Calculated properties

Br1 C2 N1 Sc3 Ta1 [P6$_{3}$mc] by r²SCAN → heat of formation -1.28 eV atom⁻¹
La [Fm$\bar{3}$m] by PBEsol → heat of formation 0.06 eV atom⁻¹